First-principles data

| Compound | Space group | System | Method | Remark | Mean density of states in a window of roughly ±0.4 eV centred on EF [states/eV per atom] |
|---|---|---|---|---|---|
| rhombohedral CsCd4As3 | R-3m | neutral Cd vacancy defect (Vac_Cd) (4-fold site), simulation box of 32 atoms | DFT-r2SCAN | - | 0.331 |
| orthorhombic NbMo3S8 | Pmm2 | Al replacing Mo (Al_Mo) (site 1 of 3), on 1 of 6 sublattice sites | DFT (LDA) | doubtful | 0.479 |